First-principles data

formula; system; functional; result
monoclinic O2Zr; Si_Zr-O_i, charge state +1, 3-fold coordinated O site, C1 symmetry; r2SCAN; "O–O bond length at the defect 1.349 Å; average distance between the defect Si atom and 2 neighboring O atoms 1.756 Å; total magnetic moment (spin contribution) 1 μ_B"
cubic O3Y2; point defect O_i, charge state 0, C1 symmetry; RPBE at r²SCAN's lattice; O–O bond length at the defect 1.490 Å